According to r2SCAN+rVV10, NiRuTe4(010) surface [P21/c] has a specific surface energy of 0.79 J m-2.
According to r²SCAN, the (100) surface of orthorhombic WO2 [Pnma] has a specific surface energy of 1.74 J m-2.
At the r²SCAN level, GeHf2Si3(013) surface [Amm2] shows a specific surface energy of 1.51 J m-2.
At the LDA level, AlAu(101) surface [Pnma] shows a specific surface energy of 1.37 J m-2.
According to r²SCAN, Lu4N4Zr(001) surface [C2/m] has a specific surface energy of 1.48 J m-2.
At the r2SCAN+rVV10 level, Al5LiSb4Te2(102) surface [C2] shows a specific surface energy of 0.63 J m-2.
At the r²SCAN level, the (001) surface of AcAsS [C2/m] shows a specific surface energy of 0.56 J m-2.
At the r²SCAN level, the (21-31) surface of La7IrO12 [R-3] (remark: may be polar) shows a specific surface energy of 1.02 J m-2.
At the r²SCAN level, Mo2NaO5(001) surface [P-1] shows a specific surface energy of 0.38 J m-2.
According to r²SCAN, FeGa(201) surface [P4/mmm] has a specific surface energy of 1.39 J m-2.
According to r2SCAN+rVV10, the (111) surface of CsIn3Br6 [Pnnm] (remark: perhaps lowered by a distortion) has a specific surface energy of 0.21 J m-2.
According to r2SCAN+D4, Br3Nb2Te(001) surface [C2/m] has a specific surface energy of 0.10 J m-2.